According to r2SCAN meta-GGA, V₂RhAl₂ [I4/mmm] has a modulus of elasticity in shear of 105 GPa, an elastic modulus (E) of 263 GPa, a Poisson's ratio of 0.26, a ρ of 6.27 g cm⁻³, a hydrostatic bulk modulus of 179 GPa and a universal anisotropy of 0.16.

According to r2SCAN meta-GGA, Ba₂SrF₆ [Immm] has a modulus of elasticity in shear of 27.7 GPa, an elastic modulus (E) of 72.7 GPa, a Poisson's ratio of 0.31, a ρ of 4.74 g cm⁻³, a hydrostatic bulk modulus of 64.9 GPa and a universal anisotropy of 0.00.

At the r2SCAN meta-GGA level, Mg₃Pt₄Ga [I4/mmm] shows a modulus of elasticity in shear of 75.6 GPa, an elastic modulus (E) of 195 GPa, a Poisson's ratio of 0.29, a ρ of 12.6 g cm⁻³, a hydrostatic bulk modulus of 153 GPa and a universal anisotropy of 0.36.

According to r²SCAN+rVV10, C₈H₈N₆NiS₂ [P2₁/c] has a modulus of elasticity in shear of 8.6 GPa, an elastic modulus (E) of 21.9 GPa, a Poisson's ratio of 0.27, a ρ of 1.89 g cm⁻³, a hydrostatic bulk modulus of 15.4 GPa and a universal anisotropy of 1.4.

According to r2SCAN meta-GGA, CaMgAg₂ [P4/mmm] has a modulus of elasticity in shear of 23.0 GPa, an elastic modulus (E) of 60.0 GPa, a Poisson's ratio of 0.31, a ρ of 5.40 g cm⁻³, a hydrostatic bulk modulus of 51.9 GPa and a universal anisotropy of 0.99.

At the r²SCAN+rVV10 level, K₄SnSe₄ [Pnma] shows a modulus of elasticity in shear of 9.1 GPa, an elastic modulus (E) of 23.1 GPa, a Poisson's ratio of 0.28, a ρ of 3.21 g cm⁻³, a hydrostatic bulk modulus of 16.0 GPa and a universal anisotropy of 0.82. Experimentally, K4SnSe4 (orthorhombic) has a density of 3.13 g/cm³ (single crystal, calculated from X-ray cell).

According to r2SCAN meta-GGA, GdPtAl [Pnma] has a modulus of elasticity in shear of 38.4 GPa, an elastic modulus (E) of 104 GPa, a Poisson's ratio of 0.35, a ρ of 10.5 g cm⁻³, a hydrostatic bulk modulus of 117 GPa and a universal anisotropy of 0.53.

At the r2SCAN meta-GGA level, Ag₂NiVS₄ [P4̄2m] shows a modulus of elasticity in shear of 12.8 GPa, an elastic modulus (E) of 33.8 GPa, a Poisson's ratio of 0.32, a ρ of 3.97 g cm⁻³, a hydrostatic bulk modulus of 31.3 GPa and a universal anisotropy of 2.0.